Formula & Space group & System & Method & GGA-PBEsol bandgap E$_{g}$ [eV] \\
\hline
FGaT & P6$_{3}$/mmc & compare: mixture & PBEsol & 0.00 \\
LiNiN & Pmc21 & compare: mixture & PBEsol & 0.00 \\
potassium manganate(VII) & Pnma & compare: mixture & PBEsol & 2.02 \\
LuFe2SiC & Cmcm & compare: elements & PBEsol & 0.00 \\
Hf$_{3}$Hg$_{2}$N$_{2}$ & R$\bar{3}$m & compare: mixture & PBEsol & 0.00 \\
Ta$_{4}$N$_{5}$ & I4/m & compare: mixture & PBEsol & 0.00 \\
CuMg$_{4}$O$_{5}$ & Pnnm & compare: mixture & PBEsol & 0.43 \\
Li$_{2}$In & P6/mmm & compare: structure & PBEsol & 0.00 \\